Calculated properties

At the r2SCAN level, Ru2SiB2 (I4/mmm) shows a formation energy of -0.46 eV/atom.
At the r2SCAN level, Nb₄NiGa (#124) shows a formation energy of -0.24 eV/atom.